Simulation summary

| crystal | space group | system | method | result |
|---|---|---|---|---|
| Ti3Cu | Pm-3m | - | DFT (PBEsol) | electronic DOS in a window of about ±0.2 eV centered on the Fermi energy 1.680 states/eV per atom; average band velocity magnitude at EF 1.641 10⁵ m/s |
| Ni₉Ir₂Cr | No. 123 | - | WC | net magnetization 0.20 μ_B/atom |
| CoAgSn2 | P-3m1 | - | rSCAN | electronic DOS in a window of about ±0.2 eV centered on the Fermi energy 0.608 states/eV per atom; average band velocity magnitude at EF 5.790 10⁵ m/s |
| GaMnIr2 | P4/mmm | spins parallel | DFT (PBEsol) | volume 13.6 A^3/atom |
| Mg3Al2Se6 | R3 | - | AK13 | mh* (harmonic average over directions) 2.186 mₑ |
| SnFeMg | No. 129 | ↑↓↑↓ spin order | WC | largest on-site spin moment 2.189 Bohr magnetons; relative energy ΔE (FM start = 0) 87.32 meV per Fe atom |
| Al₂CuNiCo | No. 156 | under 9 GPa | HLE17 | electronic DOS in a window of about ±0.2 eV centered on the Fermi energy 0.501 states/eV per atom |
| anticotunnite Li₂S | - | - | PET-OMat-S (machine-learned potential) | modulus of rigidity (Hill average) 18.36 GPa; Hill-averaged Young's modulus 47.74 GPa; ΔE relative to Fm3̄m 54.20 meV/atom; Poisson's ratio from the Hill-averaged bulk and shear moduli 0.300; vL (polycrystal) 6.040 km s⁻¹; transverse wave speed cT in a polycrystalline solid 3.229 km s⁻¹ |